DFT results

* BaSc2S4 (No. 62): r2SCAN mean longitudinal polar phonon 42 meV
* Zr3SiO8 (No. 121): r2SCAN mean longitudinal polar phonon 75 meV
* Se2F (No. 1): r2SCAN+rVV10 and r2SCAN mean longitudinal polar phonon 21 meV
* MgHgS2 (Cm): r2SCAN mean longitudinal polar phonon 27 meV
* K2SnAs2S6 (No. 147): r2SCAN+rVV10 and r2SCAN mean longitudinal polar phonon 29 meV
* Pr2Be2GeO7 (P-421m): r2SCAN mean longitudinal polar phonon 69 meV
* Cd3ZnTe4 (No. 215): r2SCAN+rVV10 and r2SCAN mean longitudinal polar phonon 21 meV
* Ta2NiRuSn2 (I-42d): r2SCAN mean longitudinal polar phonon 33 meV
* KVO2(SO4) (No. 19): r2SCAN mean longitudinal polar phonon 54 meV
* SrCa2N2 (No. 164): r2SCAN mean longitudinal polar phonon 47 meV
* Hf2N2Se (No. 194): r2SCAN mean longitudinal polar phonon 56 meV
* CsSmCdTe3 (No. 63): r2SCAN+rVV10 and r2SCAN mean longitudinal polar phonon 16 meV
* CoSbS (P213): r2SCAN mean longitudinal polar phonon 32 meV
* MgGaAlO4 (P4122): r2SCAN mean longitudinal polar phonon 92 meV
* LaYO2Se (No. 11): r2SCAN mean longitudinal polar phonon 41 meV
* 2H-MoSeS: r2SCAN+rVV10 and r2SCAN mean longitudinal polar phonon 34 meV